Relaxed structures from a DFT study of the reaction O-H* + Pt(acac)2 → O-Pt(acac)* + Hacac (first ligand exchange) on hydroxylated α-Al2O3(0001), with 15.3 bridging OH per nm²

They can include metastable forms, forms that only their symmetry keeps from distorting, and reference structures, such as a clean host or a free molecule. Many lattices were held, and may come from another functional. Learned potentials proposed many of the starting structures, and made any amorphous part.

A slab (49 Al, 5 C, 27 H, 86 O and 1 Pt atoms), relaxed in r2SCAN+rVV10 with the first 35 atoms held:
168
Lattice="12.5758 0 0 -6.2879 10.891 0 0 0 27.5" pbc="T T F"
Al 0.001 0 6
Al 8.085 1.556 6
Al 3.594 3.112 6
Al -0.897 4.668 6
Al 7.187 6.224 6
Al 2.696 7.78 6
Al -1.796 9.335 6
O 11.002 0.59 6.137
O 1.299 1.069 6.137
O 3.871 1.453 6.137
O 6.511 2.146 6.137
O 9.383 2.625 6.137
O -0.621 3.009 6.137
O 2.019 3.702 6.137
O 4.892 4.181 6.137
O 7.464 4.565 6.137
O -2.472 5.258 6.137
O 0.401 5.737 6.137
O 2.972 6.121 6.137
O 5.612 6.814 6.137
O -4.091 7.293 6.137
O -1.519 7.677 6.137
O 1.121 8.369 6.137
O 3.994 8.848 6.137
O 6.565 9.233 6.137
O -3.37 9.925 6.137
O -0.498 10.404 6.137
O 2.074 10.788 6.137
Al 5.39 1.038 7.002
Al 0.899 2.594 7.002
Al 8.984 4.149 7.002
Al 4.492 5.705 7.002
Al 0.001 7.261 7.002
Al -4.49 8.817 7.002
Al 3.594 10.373 7.002
Al 2.696 0.518 7.281
Al 10.78 2.073 7.278
Al 6.29 3.63 7.279
Al 1.797 5.188 7.278
Al -2.695 6.744 7.278
Al 5.39 8.299 7.279
Al 0.899 9.855 7.28
O 4.275 0.07 8.283
O 6.786 0.561 8.278
O 9.6 0.931 8.277
O -0.211 1.619 8.279
O 2.297 2.119 8.283
O 5.108 2.492 8.283
O 7.868 3.177 8.282
O 10.378 3.668 8.272
O 0.618 4.042 8.279
O 3.378 4.733 8.281
O 5.887 5.223 8.281
O 8.698 5.598 8.277
O -1.119 6.29 8.27
O 1.398 6.784 8.277
O 4.208 7.153 8.276
O 6.973 7.846 8.279
O -3.091 8.339 8.278
O -0.285 8.711 8.279
O 2.477 9.402 8.278
O 4.993 9.892 8.275
O -4.77 10.268 8.279
Al 3.598 3.113 9.149
Al -0.905 4.667 9.135
Al 7.189 6.223 9.15
Al -6.284 10.885 9.15
Al 8.087 1.551 9.156
Al 2.696 7.784 9.157
Al -1.796 9.337 9.162
Al 5.392 1.035 9.613
Al 0.897 2.59 9.609
Al 8.973 4.144 9.607
Al 4.493 5.713 9.602
Al -0.006 7.272 9.598
Al -4.483 8.815 9.609
Al 3.591 10.369 9.608
O -0.633 3.218 10.445
O 0.186 5.629 10.433
O 8.362 0.127 10.455
O 11.195 0.469 10.461
O 1.124 0.965 10.469
O 3.867 1.683 10.463
O 6.692 2.04 10.467
O 9.194 2.516 10.465
O 2.209 3.605 10.484
O 4.689 4.088 10.491
O 7.458 4.789 10.464
O -2.296 5.134 10.46
O 2.967 6.337 10.452
O 5.805 6.705 10.456
O 8.308 7.184 10.465
O -1.518 7.887 10.462
O 1.303 8.252 10.469
O 3.807 8.736 10.452
O 6.574 9.458 10.458
O -3.176 9.8 10.471
O -0.683 10.293 10.463
Al 1.744 5.224 11.327
Al 2.713 0.501 11.389
Al 10.776 2.049 11.383
Al 6.293 3.629 11.392
Al -2.679 6.73 11.389
Al 5.396 8.306 11.374
Al 0.91 9.87 11.397
Al -0.007 0.019 11.72
Al 8.065 1.58 11.733
Al 3.564 3.111 11.716
Al -0.94 4.636 11.695
Al 7.174 6.251 11.714
Al 2.666 7.782 11.739
Al -1.78 9.33 11.741
O 0.629 4.184 12.51
H 4.088 5.247 12.547
O 4.243 7.333 12.524
O 6.921 0.469 12.579
H 4.855 0.565 12.647
O 9.607 1.085 12.556
O -0.418 1.535 12.622
O 2.458 2.006 12.628
H 0.326 2.162 12.645
O 5.103 2.682 12.573
O 7.657 3.109 12.628
O 10.523 3.522 12.6
O 6.022 5.131 12.594
O 8.71 5.763 12.567
O -1.31 6.146 12.629
O 1.54 6.638 12.615
O 6.775 7.77 12.62
O -2.901 8.195 12.622
H 7.527 8.388 12.643
O -0.239 8.99 12.627
O 2.289 9.322 12.605
O 5.151 9.781 12.596
H 3.05 9.927 12.636
O -4.754 10.432 12.567
O -2.21 10.87 12.611
H 8.408 3.728 12.653
O 3.257 4.726 12.672
H -0.453 6.603 12.656
H 0.19 8.193 12.959
H 7.164 0.095 13.429
H 2.871 1.71 13.445
H -1.655 3.247 13.431
H 0.767 4.485 13.424
H -2.484 7.931 13.448
H 5.525 9.479 13.428
H 9.782 1.31 13.47
H 5.27 2.9 13.491
H 6.364 4.864 13.451
H 8.869 6.045 13.469
H 4.384 7.499 13.458
H -4.587 10.688 13.474
Pt 2.388 5.776 14.212
O 1.415 6.969 15.434
O 3.361 4.78 15.65
C 1.556 6.924 16.704
C 3.222 5.063 16.888
H 0.719 8.87 16.908
C 2.39 6.057 17.418
H -0.339 7.566 17.432
C 0.699 7.915 17.436
H 5.098 4.265 17.507
H 3.738 3.17 17.718
C 4.049 4.215 17.81
H 2.389 6.165 18.495
H 1.018 8.05 18.468
H 3.956 4.525 18.85
